1. hydroxylated α-cristobalite SiO₂(101) (single silanols, 4.9 OH/nm²), band of the O-H stretch of weakly hydrogen-bonded OH bonded to Si (the lower in wavenumber of 2 such; 2 modes per cell) at the reacting site before the step O-SiMe3* + Sn(NMe2)4 → O-Sn(NMe2)3* + SiMe3(NMe2) (earlier: SiMe3(NMe2) binds at O-H and loses NMe2 as HNMe2), cell area 1.6 nm²: DFT-PBEsol (remark: such values missed their lab check in r2SCAN+rVV10) mean harmonic wavenumber weighted by IR intensity 3497 cm-1